Calculations on Sc2TaNbO8 in No. 21 with HSEsol (remark: doubtful: it includes the strain energy of another functional's geometry) yield an alloy formation enthalpy from the I-4m2 parent compounds ScTaO4 and ScNbO4 of 0.463 meV atom⁻¹.